When a C atom (in CHO2; bonded to H and 2 O) of reacted HCOOH (split into CHO2 (on Ga) and H (on O)) on bare β-Ga2O3(010) (coverage 0.73 per nm²) is calculated with HSE06 ΔSCF on r2SCAN+rVV10 geometries (remark: its lab check passed, but had no case like this; the surface is metastable, as it has a lower form; other products may be lower; less sure, as electrons probably drifted into a level that the hole pulls down), the C 1s binding energy (referenced to the vacuum level of the adsorbate-free surface, calibrated to one measured line) is 295.49 eV.

We ran r2SCAN ΔSCF on r2SCAN+rVV10 geometries on a C atom (in a molecule with no bond to the surface; bonded to 3 H and C) of intact adsorbed (1,5-cyclooctadiene)(ethylcyclopentadienyl)iridium on silanol-terminated SiO$_2$ (α-cristobalite, (101) face) with 4.9 single ≡Si–OH sites per nm² (coverage 0.61 × 10¹⁴ cm⁻²) (remark: its lab check passed, but had no case like this) and found that its C 1s binding energy (referenced to the vacuum level of the adsorbate-free surface, calibrated to one measured line) is 290.46 eV.

We ran r2SCAN ΔSCF on r2SCAN+rVV10 geometries on a C atom (in C3H9Si; bonded to 3 H and Si; one of 3 alike) of reacted SiMe3F (split into C3H9Si (on O) and F (on Zr)) on pristine monoclinic ZrO$_2$(-111) (coverage 0.75 × 10¹⁴ cm⁻²) (remark: its lab check passed, but had no case like this; other products may be lower) and found that its C 1s binding energy (referenced to the vacuum level of the adsorbate-free surface, calibrated to one measured line) is 289.19 eV.

We ran HSE06 ΔSCF on r2SCAN+rVV10 geometries on a C atom (bonded to 3 H and Si) of intact adsorbed SiMeCl3 on monoclinic HfO$_2$(-111) hydroxylated to 2.3 bridged and 2.3 terminal OH groups/nm² (coverage 0.76 × 10¹⁴ cm⁻²) (remark: its lab check passed, but had no case like this; at best metastable, as a reacted form is lower) and found that its C 1s binding energy (referenced to the vacuum level of the adsorbate-free surface, calibrated to one measured line) is 289.58 eV.

We ran PBEsol ΔSCF on r2SCAN+rVV10 geometries on a C atom (bonded to 3 C and Hf; one of 2 alike) of intact adsorbed Hf(MeCp)2Me(OMe) on a-Al$_2$O$_3$ functionalized with OH at 7.2 groups/nm² (coverage 0.45 × 10¹⁴ cm⁻²) (remark: its lab check passed, but had no case like this; one small patch, and a learned potential made the glass; the surface is metastable, as it has a lower form; a bond of the surface opens) and found that its C 1s binding energy (referenced to the vacuum level of the adsorbate-free surface, calibrated to one measured line) is 289.66 eV.

When a C atom (bonded to 2 H, C and Zn, and to Zn of the surface) of intact adsorbed ZnEt2 on hydroxylated wurtzite ZnO(0001) (5.6 bridging OH/nm²) (coverage 0.92 × 10¹⁴ cm⁻²) is calculated with r2SCAN ΔSCF on r2SCAN+rVV10 geometries (remark: its lab check passed, but had no case like this; the slab has an unscreened polarization field; the slab's own field lowers the top's lines by roughly 0.2 eV against the substrate's; at best metastable, as a reacted form is lower; a bond of the surface opens), the C 1s binding energy (referenced to the vacuum level of the adsorbate-free surface, calibrated to one measured line) is 287.66 eV.

We ran PBEsol ΔSCF on r2SCAN+rVV10 geometries on a C atom (in C9H17N2Zr; bonded to 3 H and N; one of 4 alike) of the adsorbed product of the step O-H* + ZrCp(NMe2)3 → O-Zr(C5H5)(NMe2)2* + HNMe2 on Ge(100)-(2×1), with one OH and one H on each dimer, and every OH on the same side of the row (coverage 0.78 per nm²) (remark: its lab check passed, but had no case like this; the product may have lower forms) and found that its C 1s binding energy (referenced to the vacuum level of the adsorbate-free surface, calibrated to one measured line) is 289.82 eV.

When a C atom (in C3H6O; bonded to 3 H and C; one of 2 alike) of reacted acetone (turned into C3H7O2 (with OH from the slab, on Ti)) on anatase TiO$_2$(001) hydroxylated to 4.7 terminal OH groups/nm² (coverage 0.78 × 10¹⁴ cm⁻²) is calculated with r2SCAN ΔSCF on r2SCAN+rVV10 geometries (remark: the real surface's full reconstruction is left out; other products may be lower), the C 1s binding energy (referenced to the vacuum level of the adsorbate-free surface, calibrated to one measured line) is 290.13 eV.

When a C atom (bonded to H, 2 C and Pt; one of 2 alike) of intact adsorbed Pt(MeCp)Me3 on bare β-Si3N4(0001) (coverage 0.67 per nm²) is calculated with r2SCAN ΔSCF on r2SCAN+rVV10 geometries (remark: its lab check passed, but had no case like this; the surface is metastable, as it has a lower form; partly dissociated, with a bond stretched by over 18%; at best metastable, as a reacted form is lower), the C 1s binding energy (referenced to the vacuum level of the adsorbate-free surface, calibrated to one measured line) is 290.14 eV.

We ran HSE06 ΔSCF on r2SCAN+rVV10 geometries on a C atom (in C4H10Al; bonded to 3 H and C; one of 2 alike) of reacted AlEt3 (split into C4H10AlF (with F from the slab, on F) and C2H5 (on Si)) on Si(100)-(2×1) with the dangling bond of every dimer atom saturated by one F (coverage 0.85 × 10¹⁴ cm⁻²) (remark: its lab check passed, but had no case like this; other products may be lower) and found that its C 1s binding energy (referenced to the vacuum level of the adsorbate-free surface, calibrated to one measured line) is 290.11 eV.

When a C atom (in C5H5; bonded to H and 2 C; one of 3 alike) of reacted MgCp2 (turned into C10H10ClMg (with Cl from the slab, on Cl and Si)) on Si0.5Ge0.5(100)-(2×1), with one Cl on each dimer atom (coverage 0.82 per nm²) is calculated with r2SCAN ΔSCF on r2SCAN+rVV10 geometries (remark: its lab check passed, but had no case like this; one random arrangement of the alloy; other products may be lower; less sure, as electrons probably drifted into a level that the hole pulls down), the C 1s binding energy (referenced to the vacuum level of the adsorbate-free surface, calibrated to one measured line) is 289.70 eV.

We ran r2SCAN ΔSCF on r2SCAN+rVV10 geometries on a C atom (in C8H21N2Si; bonded to 3 H and C, and to W of the surface) of reacted SiH2(NEt2)2 (split into C8H21N2Si (on W) and H (on W)) on adsorbate-free W(110) (coverage 0.67 × 10¹⁴ cm⁻²) (remark: its lab check passed, but had no case like this; other products may be lower) and found that its binding energy of the C 1s photoemission line (zero at the Fermi level, calibrated using one measured line) is 285.12 eV.